Calculations on the reaction Al* + SiBr4(g) → [1 Si in Al's place, with 1 Br adsorbed]* + AlBr3(g) at a top Al atom (originally bonded to 3 O) on bare α-Al2O3(0001) (1.37 nm² cell) with rev-vdW-DF2//r²SCAN+rVV10 (remark: not checked against measurements) yield a reaction energy for the conversion step of -1.80 eV.
With HSE06-D3(BJ)//r²SCAN+rVV10, we obtain for the reaction Hf* + WF6(g) → [1 W in Hf's place, with 2 F adsorbed]* + HfF4(g) at a top Hf atom (originally bonded to 6 O) on clean m-HfO<sub>2</sub>(-111) (1.31 nm² supercell) (remark: not checked against measurements) a reaction energy for the conversion step of -1.64 eV.
With ωB97M-V//r²SCAN+rVV10, we obtain for the reaction Zn* + SiCl4(g) → [1 Si in Zn's place, with 2 Cl adsorbed]* + ZnCl2(g) at a top Zn atom (originally bonded to 3 O) on bare (10-10) face of hexagonal wurtzite ZnO (1.34 nm² supercell) (remark: not checked against measurements) a reaction energy for the conversion step of -3.31 eV.